First-principles data

Hf2IrRhAs2 (P-4m2, No. 115)
functional: r²SCAN0
remark: doubtful: it includes the strain energy of another functional's geometry
E_mix (ref. HfRhAs and HfIrAs, both F-43m): -1.053 meV atom⁻¹